First-principles data

Li2TlAsI6 (space group No. 148) by PBE0 → volume 38.1 Å^3/atom
CoPdGe2Si2 (space group No. 166), constrained to the RuPdGe2Si2 lattice by LDA → near-Fermi-level density of states (DOS, window half-width ≈ 0.2 eV) 0.338 states/eV per atom
ZrS (space group P4/nmm) by GFN1-xTB (tight binding) → near-Fermi-level density of states (DOS, window half-width ≈ 0.2 eV) 3.742 states/eV per atom, Fermi velocity averaged over the Fermi surface 0.787 10⁵ m/s
Ti-Au compound TiAu4 (space group No. 87), ε_[110] = -1.5%, uniaxial by HSE12 → volume 16.8 Å^3/atom